{"compound": "SrAl2SiO3N2", "space_group": "P212121, orthorhombic", "method": "r²SCAN", "mean on site force constant (Sr) [N/m]": 88, "mean on site force constant (Al) [N/m]": 444, "mean on site force constant (Si) [N/m]": 613, "mean on site force constant (O) [N/m]": 281, "mean on site force constant (N) [N/m]": 400}
{"compound": "Sr4NiO6", "space_group": "R-3c", "method": "r²SCAN+U", "mean on site force constant (Sr) [N/m]": 137, "mean on site force constant (Ni) [N/m]": 428, "mean on site force constant (O) [N/m]": 144}
{"compound": "KNaEuTaO5", "space_group": "P4/nmm, tetragonal", "method": "r²SCAN", "mean on site force constant (K) [N/m]": 32, "mean on site force constant (Na) [N/m]": 82, "mean on site force constant (Eu) [N/m]": 192, "mean on site force constant (Ta) [N/m]": 678, "mean on site force constant (O) [N/m]": 201}
{"compound": "MgAlO(PO4)", "space_group": "P21/c", "method": "r²SCAN", "mean on site force constant (Mg) [N/m]": 169, "mean on site force constant (Al) [N/m]": 478, "mean on site force constant (P) [N/m]": 1067, "mean on site force constant (O) [N/m]": 370}
{"compound": "NiMn2Ti3(PO4)6", "space_group": "R3, rhombohedral", "method": "r²SCAN+U", "mean on site force constant (Ni) [N/m]": 215, "mean on site force constant (Mn) [N/m]": 107, "mean on site force constant (Ti) [N/m]": 408, "mean on site force constant (P) [N/m]": 989, "mean on site force constant (O) [N/m]": 350}
{"compound": "Y3BiO3", "space_group": "C2/m, monoclinic", "method": "r²SCAN", "mean on site force constant (Y) [N/m]": 175, "mean on site force constant (Bi) [N/m]": 92, "mean on site force constant (O) [N/m]": 143}
{"compound": "AgAlGeO4", "space_group": "I-4, tetragonal", "method": "r²SCAN", "mean on site force constant (Ag) [N/m]": 51, "mean on site force constant (Al) [N/m]": 437, "mean on site force constant (Ge) [N/m]": 606, "mean on site force constant (O) [N/m]": 289}
{"compound": "FePt3O8", "space_group": "P63mc, hexagonal", "method": "r²SCAN", "mean on site force constant (Fe) [N/m]": 166, "mean on site force constant (Pt) [N/m]": 682, "mean on site force constant (O) [N/m]": 238}
{"compound": "CaScS2F", "space_group": "P4/nmm, tetragonal", "method": "r²SCAN", "mean on site force constant (Ca) [N/m]": 112, "mean on site force constant (Sc) [N/m]": 132, "mean on site force constant (S) [N/m]": 107, "mean on site force constant (F) [N/m]": 102}
{"compound": "Ca3SbBO3", "space_group": "P63/mmc, hexagonal", "method": "r²SCAN", "mean on site force constant (Ca) [N/m]": 97, "mean on site force constant (Sb) [N/m]": 82, "mean on site force constant (B) [N/m]": 629, "mean on site force constant (O) [N/m]": 302}
{"compound": "lithium calcium silicate (Li2CaSiO4)", "space_group": "I-42m, tetragonal", "method": "r²SCAN", "mean on site force constant (Li) [N/m]": 88, "mean on site force constant (Ca) [N/m]": 126, "mean on site force constant (Si) [N/m]": 734, "mean on site force constant (O) [N/m]": 271}
{"compound": "SrCaSn", "space_group": "Pnma, orthorhombic", "method": "r²SCAN", "mean on site force constant (Sr) [N/m]": 44, "mean on site force constant (Ca) [N/m]": 63, "mean on site force constant (Sn) [N/m]": 65}
{"compound": "LaCrO4(OH)", "space_group": "P21/c, monoclinic", "method": "r²SCAN", "mean on site force constant (La) [N/m]": 165, "mean on site force constant (Cr) [N/m]": 1009, "mean on site force constant (O) [N/m]": 279, "mean on site force constant (H) [N/m]": 277}
{"compound": "BaTe2O6", "space_group": "Cmcm, orthorhombic", "method": "r²SCAN", "mean on site force constant (Ba) [N/m]": 52, "mean on site force constant (Te) [N/m]": 559, "mean on site force constant (O) [N/m]": 212}
{"compound": "α-Sm2S3", "space_group": "Pnma", "method": "r²SCAN", "mean on site force constant (Sm) [N/m]": 127, "mean on site force constant (S) [N/m]": 107}
{"compound": "copper(I) nitrate (CuNO3)", "space_group": "R-3c, rhombohedral", "method": "r²SCAN", "mean on site force constant (Cu) [N/m]": 59, "mean on site force constant (N) [N/m]": 778, "mean on site force constant (O) [N/m]": 320}
{"compound": "Ag3Zn4F12", "space_group": "Im-3, cubic", "method": "r²SCAN", "mean on site force constant (Ag) [N/m]": 95, "mean on site force constant (Zn) [N/m]": 158, "mean on site force constant (F) [N/m]": 85}
{"compound": "Fe3AlSi2", "space_group": "P4/mmm", "method": "r²SCAN", "mean on site force constant (Fe) [N/m]": 251, "mean on site force constant (Al) [N/m]": 200, "mean on site force constant (Si) [N/m]": 195}
{"compound": "AgIn5Te8", "space_group": "P-42m, tetragonal", "method": "r²SCAN+rVV10", "mean on site force constant (Ag) [N/m]": 50, "mean on site force constant (In) [N/m]": 111, "mean on site force constant (Te) [N/m]": 97}
{"compound": "tellurium trioxide (TeO3)", "space_group": "Pnna, orthorhombic", "method": "r²SCAN", "mean on site force constant (Te) [N/m]": 701, "mean on site force constant (O) [N/m]": 253}
{"compound": "Hf3TiO8", "space_group": "P-1", "method": "r²SCAN", "mean on site force constant (Hf) [N/m]": 387, "mean on site force constant (Ti) [N/m]": 310, "mean on site force constant (O) [N/m]": 230}
{"compound": "AmOI", "space_group": "P4/nmm", "method": "r²SCAN+rVV10", "mean on site force constant (Am) [N/m]": 165, "mean on site force constant (O) [N/m]": 124, "mean on site force constant (I) [N/m]": 50}
{"compound": "D03 Ta3W", "method": "r²SCAN", "mean on site force constant (Ta) [N/m]": 202, "mean on site force constant (W) [N/m]": 194}
{"compound": "strontium peroxide (SrO2)", "space_group": "I4/mmm, tetragonal", "method": "r²SCAN", "mean on site force constant (Sr) [N/m]": 115, "mean on site force constant (O) [N/m]": 171}
{"compound": "orthorhombic silicon phosphide", "space_group": "Cmc21, orthorhombic", "method": "r²SCAN+rVV10", "mean on site force constant (Si) [N/m]": 247, "mean on site force constant (P) [N/m]": 193}
{"compound": "Ca2HfTiO6", "space_group": "P21/c, monoclinic", "method": "r²SCAN", "mean on site force constant (Ca) [N/m]": 120, "mean on site force constant (Hf) [N/m]": 382, "mean on site force constant (Ti) [N/m]": 318, "mean on site force constant (O) [N/m]": 187}
{"compound": "tetragonal thallium indium ditelluride", "method": "r²SCAN+rVV10", "mean on site force constant (Tl) [N/m]": 19, "mean on site force constant (In) [N/m]": 107, "mean on site force constant (Te) [N/m]": 78}
{"compound": "VMoO2", "space_group": "Pc, monoclinic", "method": "r²SCAN+U", "mean on site force constant (V) [N/m]": 271, "mean on site force constant (Mo) [N/m]": 150, "mean on site force constant (O) [N/m]": 207}
{"compound": "GeSbTe3", "space_group": "R-3, rhombohedral", "method": "r²SCAN+rVV10", "mean on site force constant (Ge) [N/m]": 174, "mean on site force constant (Sb) [N/m]": 69, "mean on site force constant (Te) [N/m]": 78}
{"compound": "A-site-ordered perovskite SrCu3Sn4O12", "method": "r²SCAN", "mean on site force constant (Sr) [N/m]": 128, "mean on site force constant (Cu) [N/m]": 204, "mean on site force constant (Sn) [N/m]": 407, "mean on site force constant (O) [N/m]": 212}
{"compound": "PtGeTe", "space_group": "P213, cubic", "method": "r²SCAN", "mean on site force constant (Pt) [N/m]": 209, "mean on site force constant (Ge) [N/m]": 159, "mean on site force constant (Te) [N/m]": 178}
{"compound": "bismuth titanium niobate (Bi3TiNbO9)", "space_group": "P21, monoclinic", "method": "r²SCAN", "mean on site force constant (Bi) [N/m]": 178, "mean on site force constant (Ti) [N/m]": 354, "mean on site force constant (Nb) [N/m]": 481, "mean on site force constant (O) [N/m]": 174}